With DFT-PBEsol, we obtain for monoclinic CoMn₅PdFe₂ (#8) (remark: doubtful) an energy of formation of 0.03 eV/atom.
Calculations on monoclinic HfTeSe₄ (#10) with DFT (LDA) (remark: doubtful: it includes the strain energy of another functional's geometry) yield an energy of formation of -0.63 eV/atom.
With optB88-vdW, we obtain for tetragonal Al₂AuPtCa (#129) (remark: doubtful: it includes the strain energy of another functional's geometry) an energy of formation of -0.91 eV/atom.
With MACE-MPA-0 (machine-learned potential), we obtain for Lu6In2S7O5 (P1) an energy of formation of -2.21 eV/atom.
Calculations on tetragonal Sn₂Nb (#140) with SCAN+rVV10 (remark: doubtful: it includes the strain energy of another functional's geometry) yield an energy of formation of -0.14 eV/atom.
Calculations on orthorhombic Sc₅Sb₄S (#71) with MACE-MPA-0 (machine-learned potential) yield an energy of formation of -1.09 eV/atom.
With OFR2, we obtain for Sr6TiO8 (Fm-3m) (remark: doubtful: it includes the strain energy of another functional's geometry) an energy of formation of -2.92 eV/atom.
Calculations on Sr6SSe3Te2 (C2/m) with DFT-PBEsol yield an energy of formation of -1.96 eV/atom.
With WC, we obtain for rhombohedral Sn₄P₇N (#146) (remark: doubtful: it includes the strain energy of another functional's geometry) an energy of formation of 0.03 eV/atom.
With OFR2, we obtain for Ta2Mo3 (R-3m) (remark: doubtful: it includes the strain energy of another functional's geometry) an energy of formation of -0.17 eV/atom.
With DFT-PBEsol, we obtain for BaSrCaTaO6 (Cm) an energy of formation of -2.89 eV/atom.
Calculations on orthorhombic Cu₂GeSeTe₂ (#44) with DFT-PBEsol yield an energy of formation of -0.08 eV/atom.
With r²SCAN-L, we obtain for monoclinic Al₆Ga₄P₅Sb₅ (#8) (remark: doubtful: it includes the strain energy of another functional's geometry) an energy of formation of -0.35 eV/atom.
With DFT-r2SCAN, we obtain for tetragonal AlCu₂LaMg (#119) an energy of formation of -0.25 eV/atom.
With PET-OMat-S (machine-learned potential), we obtain for Sc5PBiAs3 (Imm2) an energy of formation of -1.21 eV/atom.
In the lab, MoMgO4 (C2/m) shows a formation enthalpy of -1400.4 kJ/mol (monoclinic, 298 K). With DFT-HSE06, we obtain for β-MoMgO₄ (#12) (remark: doubtful: it includes the strain energy of another functional's geometry) an energy of formation of -2.36 eV/atom.
With DFT-r2SCAN, we obtain for monoclinic SnGePb₃Si₃ (#8) an energy of formation of 0.30 eV/atom.
Calculations on rhombohedral TlOsO₃ (#148) with DFT-r2SCAN yield an energy of formation of -0.98 eV/atom.
Calculations on RbZnInAs2 (C2/m) with DFT-HSE06 yield an energy of formation of -0.44 eV/atom.
With rev-vdW-DF2, we obtain for a free-standing 2D crystal of monoclinic RuSe₂ (#12) (1L) an energy of formation of -0.24 eV/atom.
Calculations on monoclinic ZrHf₃Se₁₂ (#8) with DFT (LDA) (remark: doubtful: it includes the strain energy of another functional's geometry) yield an energy of formation of -1.05 eV/atom.
Calculations on VTeI (P21/m) with rev-vdW-DF2 yield an energy of formation of -0.53 eV/atom.
With DFT-PBEsol, we obtain for Cd8Se3STe4 (Pm) an energy of formation of -0.45 eV/atom.
Calculations on Pt2CoNi3Cu6 (Cm) with DFT-r2SCAN yield an energy of formation of -0.01 eV/atom.